DFT results

crystal & space group & system & functional & remark & result \\
\hline
MoReN & P63mc & - & DFT-r2SCAN & - & energy of formation -0.28 eV per atom \\
FeNiF6 & P-1, #2 & - & r2SCAN+U & the magnetic order is undecided & largest atomic moment 4.06 μB; magnetisation 0.13 T; size of the spin polarisation at Fermi level 100 %; lead of parallel spins over the best other order -25.7 meV per magnetic atom \\
RhYP & P-62m, #189 & - & DFT-r2SCAN & - & mismatch between the filled Rh d states and copper's 0.43 eV \\
delafossite YbAgO2 & - & - & DFT-r2SCAN & - & energy of formation -2.24 eV per atom \\
WTiMn2O6 & R3, #146 & - & DFT-r2SCAN & - & volume 10.9 Å³ per atom \\
Mn2LiF6 & P1, #1 & - & r2SCAN+U & - & largest atomic moment 4.12 μB; magnetisation 0.00 T; lead of parallel spins over the best other order -10 meV per magnetic atom \\
TiTl2Cl6 & Fm-3m, #225 & - & DFT-PBE & - & net moment 0.00 μB per atom \\
Ti2FeRbO6 & Cmcm, #63 & - & DFT-r2SCAN & - & computed band gap 2.05 eV \\
ZrSe2S & P21/m & - & DFT-r2SCAN & - & density 4.88 g/cm³; energy above competing phases 38 meV/atom; cohesive energy 4.70 eV/atom \\
MoV2B2 & P4/mbm, #127 & - & DFT-r2SCAN & - & energy of formation -0.68 eV per atom \\
Bi3HgMg2Rb3 & Cmme, #67 & - & DFT-HSE06 & - & computed least direct gap 0.79 eV \\
CuFeSrAs2 & I-4m2, #119 & - & DFT-r2SCAN & - & net moment 0.00 μB per atom \\
Ni2CdO3 & P-3m1, #164 & - & r2SCAN+U & - & largest atomic moment 1.69 μB; magnetisation 0.00 T; lead of parallel spins over the best other order -53 meV per magnetic atom \\
CuZr5Sb3 & P63/mcm, #193 & - & PET-MAD corrected by r2SCAN & - & heat of fusion per volume of the cold crystal 2.69 kJ/cm³ \\
LiH4BO4 & C2, #5 & - & r2SCAN+rVV10 & - & computed band gap 5.80 eV \\
OsNaGe4 & I4/mcm, #140 & spin-paired calculation & DFT-r2SCAN & - & bulk modulus 54 GPa \\